Computed values

Compound & System & Method & Remark & Result \\
\hline
the reaction Ti(N(CH3)2)* → Ti* + N(CH3)2* on Al-terminated Al3Ti(110) & - & harmonic transition-state theory on r2SCAN+rVV10//rev-vdW-DF2 & the same calculation in rev-vdW-DF2 missed its lab check on barriers; the program warned about an electronic state & log10 of the rate constant of the forward reaction in s⁻¹ at 200 °C 2.8; log10 of the rate constant of the forward reaction in s⁻¹ at 300 °C 4.5; log10 of the rate constant of the forward reaction in s⁻¹ at 400 °C 5.8; log10 of the backward rate constant in site⁻¹ s⁻¹ at 300 °C and unit coverages 9.1 \\
CH3CCHCCH2* → CH2CCHCCH2* + H* on Ni/Si-terminated NiSi(111) & - & harmonic transition-state theory on r2SCAN+rVV10//rev-vdW-DF2 & the same calculation in rev-vdW-DF2 missed its lab check on barriers & log10 of the rate constant of the forward reaction in s⁻¹ at 200 °C 2.5; log10 of the rate constant of the forward reaction in s⁻¹ at 300 °C 4.3; log10 of the rate constant of the forward reaction in s⁻¹ at 400 °C 5.6; log10 of the backward rate constant in site⁻¹ s⁻¹ at 300 °C and unit coverages 2.0 \\
CH2C(CH)CH2(a) → CH2C(C)CH2(a) + H(a) on the Si-terminated (112) face of the tetragonal polymorph of MoSi2 & - & harmonic transition-state theory on RPBE//rev-vdW-DF2 & - & log10 of the rate constant of the forward reaction in s⁻¹ at 200 °C 3.2; log10 of the rate constant of the forward reaction in s⁻¹ at 300 °C 5.1; log10 of the rate constant of the forward reaction in s⁻¹ at 400 °C 6.4; log10 of the backward rate constant in site⁻¹ s⁻¹ at 300 °C and unit coverages 1.5 \\
cyclo[CH2CH2CH2CH2CH]* → cyclo[CH2CH2CH2CHCH]* + H* on the Al-terminated (110) surface of Al3Ta & - & harmonic transition-state theory on optB88-vdW//rev-vdW-DF2 & the same calculation in rev-vdW-DF2 missed its lab check on barriers & log10 of the rate constant of the forward reaction in s⁻¹ at 200 °C 3.3; log10 of the rate constant of the forward reaction in s⁻¹ at 300 °C 5.0; log10 of the rate constant of the forward reaction in s⁻¹ at 400 °C 6.2; log10 of the backward rate constant in site⁻¹ s⁻¹ at 300 °C and unit coverages 10.2 \\
reaction CH3CO* → CH3C* + O* on Rh(111) precovered with 6.0 CH3C per nm² & surface cell area 1.01 nm² & harmonic transition-state theory on RPBE//rev-vdW-DF2 & - & log10 of the rate constant of the forward reaction in s⁻¹ at 200 °C -7.4; log10 of the rate constant of the forward reaction in s⁻¹ at 300 °C -3.9; log10 of the rate constant of the forward reaction in s⁻¹ at 400 °C -1.4; log10 of the backward rate constant in site⁻¹ s⁻¹ at 300 °C and unit coverages -2.1 \\
loss of a C atom from CCHCHC(C)C* to the Ir(211) surface, leaving CCHCHCC* + C* & - & harmonic transition-state theory on r2SCAN+rVV10//rev-vdW-DF2 & the same calculation in rev-vdW-DF2 missed its lab check on barriers & log10 of the rate constant of the forward reaction in s⁻¹ at 200 °C -2.4; log10 of the rate constant of the forward reaction in s⁻¹ at 300 °C 0.5; log10 of the rate constant of the forward reaction in s⁻¹ at 400 °C 2.4; log10 of the backward rate constant in site⁻¹ s⁻¹ at 300 °C and unit coverages -2.3 \\
the reaction CH2C(C)O* → CH2* + CCO* on Ru(0001) & - & harmonic transition-state theory on r2SCAN+rVV10//rev-vdW-DF2 & the same calculation in rev-vdW-DF2 missed its lab check on barriers & log10 of the rate constant of the forward reaction in s⁻¹ at 200 °C 7.9; log10 of the rate constant of the forward reaction in s⁻¹ at 300 °C 9.0; log10 of the rate constant of the forward reaction in s⁻¹ at 400 °C 9.7; log10 of the backward rate constant in site⁻¹ s⁻¹ at 300 °C and unit coverages 4.6 \\
the reaction cyclo[CH(SiCl)CHCHCHCH]* → cyclo[CH(Si)CHCHCHCH]* + Cl* on Si-terminated C54-TiSi2(111) & - & harmonic transition-state theory on r2SCAN+rVV10//rev-vdW-DF2 & the same calculation in rev-vdW-DF2 missed its lab check on barriers & log10 of the rate constant of the forward reaction in s⁻¹ at 200 °C 2.6; log10 of the rate constant of the forward reaction in s⁻¹ at 300 °C 4.0; log10 of the rate constant of the forward reaction in s⁻¹ at 400 °C 5.0; log10 of the backward rate constant in site⁻¹ s⁻¹ at 300 °C and unit coverages 7.2 \\
dissociation of adsorbed CH3C(CH2)NCCH3 into CH3C(CH)NCCH3* and H* on Si-terminated CoSi2(111) & - & harmonic transition-state theory on RPBE//rev-vdW-DF2 & - & log10 of the rate constant of the forward reaction in s⁻¹ at 200 °C 4.7; log10 of the rate constant of the forward reaction in s⁻¹ at 300 °C 5.8; log10 of the rate constant of the forward reaction in s⁻¹ at 400 °C 6.6; log10 of the backward rate constant in site⁻¹ s⁻¹ at 300 °C and unit coverages 7.9 \\
scission of surface-bound Al(CH3)Cl into surface-bound AlCl and CH3 on the Al/Ir termination of IrAl(110) & - & harmonic transition-state theory on r2SCAN+rVV10//rev-vdW-DF2 & the same calculation in rev-vdW-DF2 missed its lab check on barriers; no saddle was found on the path & log10 of the rate constant of the forward reaction in s⁻¹ at 200 °C 10.4; log10 of the rate constant of the forward reaction in s⁻¹ at 300 °C 10.8; log10 of the rate constant of the forward reaction in s⁻¹ at 400 °C 11.1; log10 of the backward rate constant in site⁻¹ s⁻¹ at 300 °C and unit coverages 9.0 \\
reaction Al(Me-amd)(CH3)* → Al(Me-amd)* + CH3* on Al-terminated RuAl(100) & Me-amd: N,N'-dimethylacetamidinate & harmonic transition-state theory on r2SCAN+rVV10//rev-vdW-DF2 & the same calculation in rev-vdW-DF2 missed its lab check on barriers & log10 of the rate constant of the forward reaction in s⁻¹ at 200 °C 2.1; log10 of the rate constant of the forward reaction in s⁻¹ at 300 °C 4.1; log10 of the rate constant of the forward reaction in s⁻¹ at 400 °C 5.6; log10 of the backward rate constant in site⁻¹ s⁻¹ at 300 °C and unit coverages 8.6 \\
SiCH3* → CH3* + Si* on the Al-terminated θ-CuAl2(001) surface & - & harmonic transition-state theory on r2SCAN+rVV10//rev-vdW-DF2 & the same calculation in rev-vdW-DF2 missed its lab check on barriers & log10 of the rate constant of the forward reaction in s⁻¹ at 200 °C 4.1; log10 of the rate constant of the forward reaction in s⁻¹ at 300 °C 5.6; log10 of the rate constant of the forward reaction in s⁻¹ at 400 °C 6.7; log10 of the backward rate constant in site⁻¹ s⁻¹ at 300 °C and unit coverages 3.7 \\
formation of Mo(NH3)Br* and Br* from Mo(NH3)Br2* on the Mo/N-terminated β-Mo2N(001) slab & - & harmonic transition-state theory on optB88-vdW//rev-vdW-DF2 & the same calculation in rev-vdW-DF2 missed its lab check on barriers & log10 of the rate constant of the forward reaction in s⁻¹ at 200 °C 6.7; log10 of the rate constant of the forward reaction in s⁻¹ at 300 °C 7.8; log10 of the rate constant of the forward reaction in s⁻¹ at 400 °C 8.6; log10 of the backward rate constant in site⁻¹ s⁻¹ at 300 °C and unit coverages 8.0 \\
decomposition Ir(CH2CHCH2)(CO)3* → Ir(CH2CCH2)(CO)3* + H* over Si-terminated IrSi(011), indexed with b < a < c & - & harmonic transition-state theory on rev-vdW-DF2 & this method missed its lab check on barriers & log10 of the rate constant of the forward reaction in s⁻¹ at 200 °C -0.1; log10 of the rate constant of the forward reaction in s⁻¹ at 300 °C 2.2; log10 of the rate constant of the forward reaction in s⁻¹ at 400 °C 3.9; log10 of the backward rate constant in site⁻¹ s⁻¹ at 300 °C and unit coverages -1.8; log₁₀ of the surface reaction probability per collision from the gas phase at 300 °C 0.0 \\
the reaction cyclo[CH2CH2CHCHCH]* → CpH* + H* on W(110) & - & harmonic transition-state theory on rev-vdW-DF2 & this method missed its lab check on barriers & log10 of the rate constant of the forward reaction in s⁻¹ at 200 °C 12.1; log10 of the rate constant of the forward reaction in s⁻¹ at 300 °C 12.3; log10 of the rate constant of the forward reaction in s⁻¹ at 400 °C 12.4; log10 of the backward rate constant in site⁻¹ s⁻¹ at 300 °C and unit coverages 6.1 \\
Rh(CH2CHCH2)(CH2CHCH) dissociation into Rh(CH2CHCH2) and CH2CHCH on the Si-terminated (011) surface of MnP-type RhSi (lattice axes b < a < c) & - & harmonic transition-state theory on RPBE//rev-vdW-DF2 & the saddle has no imaginary mode on a rigid slab; the barrier may be too low, as DFT didn't follow the whole path & log10 of the rate constant of the forward reaction in s⁻¹ at 200 °C 11.5; log10 of the rate constant of the forward reaction in s⁻¹ at 300 °C 11.9; log10 of the rate constant of the forward reaction in s⁻¹ at 400 °C 12.1; log10 of the backward rate constant in site⁻¹ s⁻¹ at 300 °C and unit coverages 6.2 \\
CH2NH2(a) → CH2NH(a) + H(a) on the Si-terminated (112) face of the tetragonal polymorph of WSi2 & - & harmonic transition-state theory on r2SCAN+rVV10//rev-vdW-DF2 & the same calculation in rev-vdW-DF2 missed its lab check on barriers & log10 of the rate constant of the forward reaction in s⁻¹ at 200 °C 3.1; log10 of the rate constant of the forward reaction in s⁻¹ at 300 °C 4.8; log10 of the rate constant of the forward reaction in s⁻¹ at 400 °C 6.0; log10 of the backward rate constant in site⁻¹ s⁻¹ at 300 °C and unit coverages 0.1 \\
CH3NC(CH3)NCH* + O* → CH3NC(CH3)NC* + OH* on Cu(111) & - & harmonic transition-state theory on rev-vdW-DF2 & this method missed its lab check on barriers & log10(k_f/s⁻¹) at 200 °C, per site at unit coverages 5.4; log10(k_f/s⁻¹) at 300 °C, per site at unit coverages 6.8; log10(k_f/s⁻¹) at 400 °C, per site at unit coverages 7.7; log10 of the backward rate constant in site⁻¹ s⁻¹ at 300 °C and unit coverages 2.4 \\
reaction Zn(N(CH3)2)(C2H5)* → Zn(C2H5)* + N(CH3)2* on Mo(110) & - & harmonic transition-state theory on rev-vdW-DF2 & this method missed its lab check on barriers; only an estimate, as no saddle converged & log10 of the rate constant of the forward reaction in s⁻¹ at 200 °C 10.5; log10 of the rate constant of the forward reaction in s⁻¹ at 300 °C 10.7; log10 of the rate constant of the forward reaction in s⁻¹ at 400 °C 10.9; log10 of the backward rate constant in site⁻¹ s⁻¹ at 300 °C and unit coverages 6.8; log₁₀ of the surface reaction probability per collision from the gas phase at 300 °C 0.0 \\
Hf(NH2)I2* → Hf(NH2)I* + I* on Hf/N-terminated HfN(100) & - & harmonic transition-state theory on r2SCAN+rVV10//rev-vdW-DF2 & the same calculation in rev-vdW-DF2 missed its lab check on barriers & log10 of the rate constant of the forward reaction in s⁻¹ at 200 °C 11.2; log10 of the rate constant of the forward reaction in s⁻¹ at 300 °C 11.4; log10 of the rate constant of the forward reaction in s⁻¹ at 400 °C 11.5 \\
the reaction cyclo[CH2CH2CH2CH2CH]* → cyclo[CH2CH2CH2CHCH]* + H* on Si-terminated ZrSi2(021) (axes c < a < b) & - & harmonic transition-state theory on rev-vdW-DF2 & this method missed its lab check on barriers & log10 of the rate constant of the forward reaction in s⁻¹ at 200 °C -0.8; log10 of the rate constant of the forward reaction in s⁻¹ at 300 °C 1.5; log10 of the rate constant of the forward reaction in s⁻¹ at 400 °C 3.1; log10 of the backward rate constant in site⁻¹ s⁻¹ at 300 °C and unit coverages 2.0 \\
Langmuir–Hinshelwood step NH* + O* → OH* + N* on Al/Rh-terminated RhAl(110) & - & harmonic transition-state theory on r2SCAN+rVV10//rev-vdW-DF2 & the same calculation in rev-vdW-DF2 missed its lab check on barriers & log10(k_f/s⁻¹) at 200 °C, per site at unit coverages -10.7; log10(k_f/s⁻¹) at 300 °C, per site at unit coverages -6.6; log10(k_f/s⁻¹) at 400 °C, per site at unit coverages -3.7; log10 of the backward rate constant in site⁻¹ s⁻¹ at 300 °C and unit coverages 2.2 \\
the reaction SiH2I* → SiHI* + H* on Si-terminated TiSi(210) (axes b < c < a) & - & harmonic transition-state theory on rev-vdW-DF2 & this method missed its lab check on barriers & log10 of the rate constant of the forward reaction in s⁻¹ at 200 °C 8.7; log10 of the rate constant of the forward reaction in s⁻¹ at 300 °C 9.4; log10 of the rate constant of the forward reaction in s⁻¹ at 400 °C 9.9; log10 of the backward rate constant in site⁻¹ s⁻¹ at 300 °C and unit coverages 9.8 \\
the reaction SiCl2SiCl3* → SiCl3* + SiCl2* on Co/Si-terminated CoSi(100) & - & harmonic transition-state theory on rev-vdW-DF2 & this method missed its lab check on barriers; an adsorbate has partly split; the saddle has no imaginary mode on a rigid slab; the barrier may be far too high, as the path may not begin at the reactant's lowest pose & log10 of the rate constant of the forward reaction in s⁻¹ at 200 °C 8.4; log10 of the rate constant of the forward reaction in s⁻¹ at 300 °C 9.2; log10 of the rate constant of the forward reaction in s⁻¹ at 400 °C 9.7 \\